Computed values

LiNbSO (Pmm2) by MACE-MPA-0 (machine-learned potential) → bulk modulus B 82 GPa